Computed values

* ferroelectric orthorhombic HfO2, pair made of an Al dopant on a Hf site and a Si dopant on a Hf site, most stable geometry for each charge state: r2SCAN (remark: not checked against measurements) relaxation volume in charge state -1 with the Fermi level at the valence band maximum 1.3 Å^3, Ω_rel for q = -1 with EF at the conduction-band minimum -0.5 Å^3, dE_f/dε_∥ ((001) biaxial strain, tension positive, charge state -1, EF = E_VBM) -102 meV/%, dE^f/dε under [100] uniaxial tension, charge state -1, EF = EV -91 meV/%
* wurtzite GaN, pair made of a Fe dopant on a Ga site and interstitial N, most stable geometry for each charge state: DD-r2SCAN (remark: not checked against measurements) V_rel (q = 0) 10.7 Å^3, formation energy sensitivity to equibiaxial tensile strain in the (001) plane for the defect with charge 0, ∂E_form/∂ε -104 meV/%, minimum ∂E_form/∂ε over orientations, uniaxial tension along [100] with lateral relaxation, charge state 0 -52 meV/%, rate of change of the formation energy with uniaxial-stress tensile strain along [100], q = 0, highest value over orientations -1 meV/%